Computed values

Q: What does r2SCAN+U give for manganese(II) sulfate (MnSO<sub>4</sub>) (space group Pmn2<sub>1</sub>)?
A: The distance to the next valence band of its spin is 0.00 eV.

Task: estimate the r2SCAN+rVV10 result for Rb<sub>3</sub>NpCl<sub>7</sub> (space group Cm).
Answer: distance to the next valence band of its spin 0.05 eV and distance to the valence top of the other spin 0.19 eV

Task: estimate the r2SCAN+rVV10 result for C<sub>17</sub>H<sub>11</sub>MnN<sub>5</sub>S<sub>2</sub> (space group C2/c).
Answer: distance to the next valence band of its spin 0.00 eV and distance to the valence top of the other spin 1.14 eV

Q: What does r2SCAN meta-GGA give for BaCdPuO<sub>5</sub> (space group C2/c)?
A: The distance to the next valence band of its spin is 0.02 eV.

Q: What does r2SCAN meta-GGA give for Sr<sub>2</sub>MnMoN<sub>4</sub> (space group Pmmn)?
A: The distance to the next valence band of its spin is 0.49 eV.

Q: What does r2SCAN+U give for Ce<sub>2</sub>InBr<sub>8</sub> (space group C2/m)?
A: The distance to the next valence band of its spin is 0.92 eV.

Q: What does r2SCAN+U give for RbMn3AlO8 (space group Cm)?
A: The distance to the next valence band of its spin is 0.11 eV.

Task: estimate the r2SCAN+rVV10 result for FrCu<sub>2</sub>Cl<sub>6</sub> (space group C2/m).
Answer: distance to the next valence band of its spin 0.20 eV

Q: What does r2SCAN+U give for erbium orthoferrite (ErFeO<sub>3</sub>) (space group Pnma)?
A: The distance to the next valence band of its spin is 0.00 eV.

Q: What does r2SCAN meta-GGA give for Rb2K2RhO4 (space group C2/m)?
A: The distance to the next valence band of its spin is 0.18 eV.

Q: What does r2SCAN+U give for Rb<sub>2</sub>MgNiF<sub>6</sub> (space group P4/mmm)?
A: The distance to the next valence band of its spin is 0.00 eV.

Q: What does r2SCAN meta-GGA give for BaEuCu<sub>2</sub>Se<sub>2</sub>F<sub>2</sub> (space group P4mm)?
A: The distance to the next valence band of its spin is 0.00 eV and the distance to the valence top of the other spin is 1.30 eV.

Q: What does r2SCAN meta-GGA give for Am<sub>3</sub>NbO<sub>6</sub> (space group P2<sub>1</sub>/c)?
A: The distance to the next valence band of its spin is 0.00 eV.

Q: What does r2SCAN meta-GGA give for CsCmNb2O7 (space group Pmc21)?
A: The distance to the next valence band of its spin is 0.27 eV.

Task: estimate the r2SCAN+U result for Ac<sub>2</sub>ZnMnO<sub>6</sub> (space group C2/m).
Answer: distance to the next valence band of its spin 0.00 eV

Task: estimate the r2SCAN+U result for Y3MnO6 (space group Cmc21).
Answer: distance to the next valence band of its spin 0.33 eV

Q: What does r2SCAN+U give for Mn(SO4)Cl (space group C2/c)?
A: The distance to the next valence band of its spin is 0.01 eV.

Task: estimate the r2SCAN+U result for BaFe<sub>2</sub>(P<sub>2</sub>O<sub>7</sub>)<sub>2</sub> (space group P-1).
Answer: distance to the next valence band of its spin 0.00 eV

Task: estimate the r2SCAN meta-GGA result for Rb<sub>2</sub>AgZnF<sub>6</sub> (space group I4/mmm).
Answer: distance to the next valence band of its spin 0.22 eV

Q: What does r2SCAN meta-GGA give for Na<sub>2</sub>CuP<sub>2</sub>O<sub>7</sub> (space group C2/c)?
A: The distance to the next valence band of its spin is 0.30 eV.

Task: estimate the r2SCAN+rVV10 result for NaLiTcBr<sub>6</sub> (space group P-31c).
Answer: distance to the next valence band of its spin 0.00 eV

Task: estimate the r2SCAN+rVV10 result for Ag2TcCl6 (space group R-3).
Answer: distance to the next valence band of its spin 0.00 eV

Task: estimate the r2SCAN+rVV10 result for K4CuP2S8 (space group P-1).
Answer: distance to the next valence band of its spin 0.59 eV

Q: What does r2SCAN+U give for Mg<sub>6</sub>NiFeO<sub>8</sub> (space group Pmmm)?
A: The distance to the next valence band of its spin is 0.84 eV.